Calculated properties

Q: What does DFT-PBEsol give for the (110) surface of Ti2SnN3Br (P4/mmm) (10.8 Å film)?
A: The surface energy is -0.1 J/m2.